Computed values

Q: What does r²SCAN give for an In atom (neighbours O at 2.08, 2.08, 2.29 and 2.38 Å; nearest metal Ga at 3.19 Å; 2.04 Å from the defect) with the most spin in its sphere at an O vacancy (charge +1; the missing O was bonded to 2 In and 1 Ga; nearest metals In at 2.0 Å, In at 2.1 Å, Ga at 2.3 Å, Ga at 3.5 Å and In at 3.8 Å) in a-InGaZnO4 obtained at a quenching rate of 270 K ps⁻¹ (remark: not checked against measurements; a learned potential made the glass; this method's Ga and In couplings were 30 to 70% too small in two measured radicals; the isotropic part lacks core polarization; this form is never the stable one in HSE06)?
A: The isotropic hyperfine interaction with the indium-115 nucleus is 4358 MHz, the principal value of A(¹¹⁵In) with the smallest magnitude is 4273 MHz, the ¹¹⁵In hyperfine interaction along the principal axis of second-strongest coupling is 4276 MHz and the largest-magnitude principal value of the ¹¹⁵In hyperfine tensor is 4524 MHz.